Calculations on 1T-LiTiS2 (No. 164) with r2SCAN + SOC yield an orbital magnetic moment of titanium with spins along c of -0.011 μB and an orbital contribution to the Ti magnetic moment with spins oriented along the a axis of -0.014 μB.
With r²SCAN, we obtain for the dysprosium nickel arsenide DyNi4As2 (No. 136) an EFG tensor eigenvalue Vzz for Ni of -1.62 ×10²¹ V/m², an asymmetry parameter of the electric field gradient at Ni of 0.03, a magnitude of the Ni quadrupole coupling constant of 6.34 MHz, a highest-frequency Ni NQR line of 3.17 MHz, an EFG tensor eigenvalue Vzz for As of 6.95 ×10²¹ V/m² and an asymmetry parameter of the electric field gradient at As of 0.76.
Calculations on Ni3Zn4 intermetallic (No. 166) with r²SCAN yield a 450 nm reflectance of 43 %, a 550 nm reflectance of 54 %, a 633 nm reflectance of 60 % and a 650 nm reflectance of 62 %.
With r²SCAN, we obtain for Sr8Au2Zn (C2/m) a magnetic moment of 0.02 μB/atom.
Calculations on the strontium palladium arsenide SrPd4As6 (No. 15) with r²SCAN yield a cell volume per atom of 19.8 Å³/atom.
Calculations on Fe2Ni3Pt2 (C2/m) with r2SCAN + SOC yield an anisotropy constant K of 2.95 MJ/m³, a magnetocrystalline energy of 0.32 meV per magnetic atom, a μ₀H_a of 6.1 T, a hardness parameter κ of 1.57, an upper bound on (BH)_max of 298 kJ/m³ and a spin-only saturation magnetization μ₀M_s of 1.22 T.
Calculations on Sr4Pt2Cu intermetallic (No. 166) with r²SCAN (remark: metallic, and in good metals electrons carry most of the heat) yield a Pugh's ductility index (B/G) of 2.37, a longitudinal acoustic velocity of 3.06 km s⁻¹, a transverse speed of sound of 1.59 km s⁻¹, a mean acoustic wave velocity of 1.78 km s⁻¹, a Debye temperature (ΘD) of 174 K and a minimum lattice contribution to the thermal conductivity of 0.37 W/m·K.
With r²SCAN, we obtain for Ca3Au4In2 intermetallic (No. 12) a computed band gap including spin-orbit coupling of 0.00 eV.